When CrCTe (space group Pmn21) (-2% biaxial strain in the (010) plane) is calculated with DFT-PBE, the atomic volume is 15.1 Å³ per atom.

When B-Ta2O5 (space group C2/c) (+4.5% shear strain between [001] and [010]) is calculated with PET-OMat-S+D3(BJ) (machine-learned potential), the elastic strain energy is 10.47 meV/atom and the shear stress τ is 6.080 GPa.

When Fe3CoNi2B6 (space group Amm2) is calculated with DFT-PBE, the magnetization M is 0.21 μB/atom.

We ran rev-vdW-DF2 on Ti2Mo2CN3 (space group P3m1) (-1.5% uniaxial strain along [0001]) (remark: doubtful) and found that its near-Fermi-level density of states (DOS, window half-width ≈ 0.2 eV) is 0.647 states/eV per atom, its spin polarization near the Fermi level is -9.49 % and its maximum local spin moment is 0.354 Bohr magnetons.